Calculated properties

SnHfGe2Si2N8 (No. 6) by GGA-PBE (remark: doubtful: the cell and its end members may not have kept one structure) → ΔE_mix vs. P21/m SnGeSiN4 and P21/m HfGeSiN4 1.829 meV/atom